Simulation summary

Formula & Symmetry & Case & Functional & Remark & Defect formation energy [eV] \\
\hline
trigonal AlInSb$_2$ & #156 & neutral indium-on-aluminum antisite (InAl), 36-atom simulation cell, with respect to the elemental phases & optB88-vdW & doubtful: it includes the strain energy of another functional's geometry & 0.43 \\
monoclinic Ge$_5$N$_8$Si & #6 & neutral hydrogen in an interstitial position (H$_\text{i}$), 28-atom simulation cell, with respect to the elemental phases & PBE & - & 2.11 \\
rock-salt HfN & Fm-3m & neutral N interstitial, 32-atom cell, Hf-rich & LDA & doubtful: it includes the strain energy of another functional's geometry & 6.85 \\
monoclinic Al$_2$BGaN$_4$ & #6 & neutral boron-site vacancy (VB), 32-atom simulation cell, with respect to the elemental phases & r²SCAN+rVV10 & doubtful: a reported test of magnetic order or of stability may not show what is said of it & 4.67 \\